Calculated properties

We ran RPBE//rev-vdW-DF2 on the reaction Ru(EtCp)* → Ru(cyclo[C(CH2CH2)CHCHCHCH])* + H* on Ru(10-11) and found that its activation barrier from the adsorbed reactant is 0.81 eV.
When MoO(OH)Br2* dissociation to MoO2Br2* + H* at the (110) surface of molybdenum is calculated with rev-vdW-DF2 (remark: this method missed its lab check), the activation barrier from the adsorbed reactant is 0.49 eV.
When the splitting of surface-bound SiHF into surface-bound SiH and one fluorine adatom on the molybdenum/silicon-terminated (110) face of tetragonal MoSi2 is calculated with r²SCAN+rVV10//rev-vdW-DF2 (remark: the same calculation in rev-vdW-DF2 missed its lab check), the activation barrier from the adsorbed reactant is 0.90 eV.
We ran r²SCAN+rVV10//rev-vdW-DF2 on the step acac → CH3C(O)CC(CH3)O + H with all species adsorbed on iridium (211) (acac: acetylacetonate) (remark: the same calculation in rev-vdW-DF2 missed its lab check) and found that its activation barrier from the adsorbed reactant is 0.57 eV.